DFT results

formula	space group	theory	remark	energy of mixing ΔE_mix (reference states: BaTe and MgTe, both in space group Fm-3m) [meV per atom]
MgBa3Te4	Pm-3m, cubic	PBEsol	doubtful: the cell and its end members may not have kept one structure	143.9